Computed values

Within DFT-PBEsol, Zn₄SSe₂Te (space group Pmm2) (uniaxial strain ε = +2% along [100]) is found to have a volume of 23.0 Å³ per atom.
V₃Te₂Se (space group P6̄m2) was studied in DFT-r2SCAN, where its magnetic moment equals 1.37 μB per atom.
Within DFT (LDA), Y₂GaN₃ (space group P3m1) is found to have a computed smallest direct gap of 1.444 eV.
Within DFT (LDA), W₃TaSi₃Ge (space group Pmm2) (-1.6% equibiaxial strain in (100)) is found to have a density of states within about 0.2 eV of the Fermi level of 0.544 states/eV per atom.
FeB₄ (space group Pnnm) (-3% equibiaxial strain in (010)) was studied in vdW-DF-C09, where its density of states within about 0.2 eV of the Fermi level equals 0.290 states/eV per atom.
BiAg₂ (space group P6/mmm) was studied in DFT (LDA), where its mean Fermi velocity equals 8.415 10⁵ m/s.
Within DFT (LDA), alpha-SnO (space group P4/nmm) (optimized from Cmce configuration 2) (remark: doubtful: it includes the strain energy of another functional's geometry) is found to have an energy relative to the Cmce (form 1) structure of -141.2 meV/atom.
Within vdW-DF-C09, In₄CuAg (space group I422) is found to have a bulk modulus of 70 GPa.